Calculated properties

Task: estimate the DFT-r2SCAN result for an In atom (bonded to 5 O; 3.52 Å from the defect) at an O vacancy holding two H (charge 0; as two H on metals; the missing O was bonded to 4 In; nearest metals In at 1.9 Å, In at 2.4 Å, In at 2.6 Å, In at 3.5 Å and In at 3.6 Å) in amorphous In-Ga-Zn oxide (In:Ga:Zn = 2:1:1) (remark: such values missed their lab check, which had only other elements; a learned potential made the glass; includes a lasting rearrangement of the glass).
Answer: ¹¹⁵In quadrupole coupling C_Q (eQV_zz/h) 184 MHz and electric-field-gradient (EFG) asymmetry η 0.52

Task: estimate the LAK on r²SCAN geometries result for an In atom (bonded to 5 O; 3.16 Å from the defect) at interstitial H (charge -1; as H on metal; nearest metals Zn at 1.8 Å, In at 1.9 Å, Zn at 3.0 Å, Zn at 3.1 Å and In at 3.2 Å) in amorphous oxide with a metal composition of In:Ga:Zn = 4:2:3 (remark: such values missed their lab check, which had only other elements; a learned potential made the glass; usually not the lowest form at this charge).
Answer: ¹¹⁵In quadrupole coupling C_Q (eQV_zz/h) -225 MHz

Task: estimate the DFT-r2SCAN result for an In atom (bonded to 6 O; 2.40 Å from the defect) at an O vacancy (charge +2; the missing O was bonded to 3 In and 1 Ga; nearest metals In at 2.2 Å, Ga at 2.2 Å, In at 2.4 Å, In at 2.9 Å and Zn at 3.5 Å) in amorphous InGaZnO4 (remark: such values missed their lab check, which had only other elements; a learned potential made the glass).
Answer: ¹¹⁵In quadrupole coupling C_Q (eQV_zz/h) -138 MHz and electric-field-gradient (EFG) asymmetry η 0.70

Q: What does r²SCAN with semicore states give for an In atom (bonded to 6 O at 2.10 to 2.41 Å) in amorphous In-Ga-Zn oxide (In:Ga:Zn = 10:1:1) (defect-free, quenched sample 3) (remark: such values missed their lab check, which had only other elements; a learned potential made the glass)?
A: The ¹¹⁵In quadrupole coupling C_Q (eQV_zz/h) is 254 MHz.

Task: estimate the DFT-r2SCAN result for an In atom (bonded to 6 O; 3.68 Å from the defect) at an O vacancy holding one H (charge -1; as H on metal; the missing O was bonded to 2 In and 1 Ga; nearest metals In at 1.8 Å, In at 2.1 Å, Ga at 2.1 Å, In at 3.7 Å and Ga at 3.7 Å) in amorphous In-Ga oxide (In:Ga = 1:1) (remark: such values missed their lab check, which had only other elements; a learned potential made the glass; metals trap two of the electrons, and in HSE06 such forms are almost never as stable as charge +1).
Answer: ¹¹⁵In quadrupole coupling C_Q (eQV_zz/h) -153 MHz and electric-field-gradient (EFG) asymmetry η 0.54

Task: estimate the DFT-r2SCAN result for an In atom (bonded to 5 O at 2.04 to 2.24 Å) in amorphous In-Ga-Zn oxide (In:Ga:Zn = 3:1:2) (defect-free, quenched sample 4) (remark: such values missed their lab check, which had only other elements; a learned potential made the glass).
Answer: ¹¹⁵In quadrupole coupling C_Q (eQV_zz/h) 335 MHz and electric-field-gradient (EFG) asymmetry η 0.49

Task: estimate the DFT-r2SCAN result for an In atom (with a share of the trapped electrons; neighbours O at 2.07, 2.12, 2.17 and 2.50 Å; nearest metal In at 2.89 Å; 1.9 Å from the defect) at an O vacancy holding one H (charge -1; as H on metal; the missing O was bonded to 3 In; nearest metals In at 1.4 Å, In at 1.9 Å, In at 2.3 Å, In at 3.1 Å and In at 3.8 Å) in am-In2O3 (remark: such values missed their lab check, which had only other elements; a learned potential made the glass; metals trap two of the electrons, and in HSE06 such forms are almost never as stable as charge +1; the sign means little, as η is near 1).
Answer: ¹¹⁵In quadrupole coupling C_Q (eQV_zz/h) -157 MHz and electric-field-gradient (EFG) asymmetry η 0.97

Q: What does HSE06 on r²SCAN geometries give for an In atom (bonded to 6 O; 3.72 Å from the defect) at an O vacancy (charge 0; the missing O was bonded to 1 In, 1 Ga and 1 Zn; nearest metals Ga at 1.5 Å, Zn at 1.7 Å, In at 2.4 Å, Zn at 3.2 Å and In at 3.7 Å) in amorphous oxide with a metal composition of In:Ga:Zn = 5:1:6 (remark: such values missed their lab check, which had only other elements; a learned potential made the glass; the sign means little, as η is near 1)?
A: The ¹¹⁵In quadrupole coupling C_Q (eQV_zz/h) is 214 MHz.

Q: What does LAK on r²SCAN geometries give for an In atom (bonded to 5 O; to 6 O without the defect; 2.27 Å from the defect) at an O vacancy (charge 0; the missing O was bonded to 3 In and 1 Ga; nearest metals Ga at 1.5 Å, In at 1.8 Å, In at 2.3 Å, In at 2.8 Å and In at 3.8 Å) in amorphous oxide with a metal composition of In:Ga:Zn = 4:1:1 (remark: such values missed their lab check, which had only other elements; a learned potential made the glass)?
A: The ¹¹⁵In quadrupole coupling C_Q (eQV_zz/h) is -109 MHz.

Q: What does r²SCAN with semicore states give for an In atom (bonded to 6 O at 2.07 to 2.36 Å) in amorphous oxide with a metal composition of In:Ga:Zn = 2:1:3 (pristine structure from quench run 1) (remark: such values missed their lab check, which had only other elements; a learned potential made the glass)?
A: The ¹¹⁵In quadrupole coupling C_Q (eQV_zz/h) is -238 MHz.

Task: estimate the r²SCAN with semicore states result for an In atom (bonded to 5 O at 2.06 to 2.24 Å) in amorphous ternary oxide containing indium and gallium in a mole ratio of 3 to 1 (pristine structure from quench run 2) (remark: such values missed their lab check, which had only other elements; a learned potential made the glass).
Answer: ¹¹⁵In quadrupole coupling C_Q (eQV_zz/h) -159 MHz

Task: estimate the LAK on r²SCAN geometries result for an In atom (bonded to 5 O at 2.10 to 2.20 Å) in amorphous oxide with a metal composition of In:Ga:Zn = 3:1:1 (pristine structure from quench run 2) (remark: such values missed their lab check, which had only other elements; a learned potential made the glass).
Answer: ¹¹⁵In quadrupole coupling C_Q (eQV_zz/h) -213 MHz

Q: What does LAK on r²SCAN geometries give for an In atom (bonded to 5 O; 2.24 Å from the defect) at an O vacancy holding one H (charge +1; as H on metal; the missing O was bonded to 3 In and 1 Zn; nearest metals Zn at 2.2 Å, In at 2.2 Å, In at 2.3 Å, In at 2.3 Å and Zn at 3.4 Å) in amorphous ternary oxide containing indium and zinc in a mole ratio of 2 to 1 (remark: such values missed their lab check, which had only other elements; a learned potential made the glass)?
A: The ¹¹⁵In quadrupole coupling C_Q (eQV_zz/h) is -146 MHz.